Formula  Symmetry  Case  Method  Remark  ¹³⁹La isotropic hyperfine coupling constant [MHz]  Anisotropic ¹³⁹La hyperfine coupling constant b (A∥ = a + 2b) [MHz]
hexagonal La2O3  P-3m1  Cr atom occupying a La lattice site (Cr_La), charge -1, spin 2, about C1 symmetry, nucleus: La with 7 O at 2.34 to 2.96 Å, 3.98 Å from the atom with the most spin  r²SCAN on HSE06 geometries  hardly checked against measurements for such a metal; the isotropic part lacks core polarization  2.96  0.20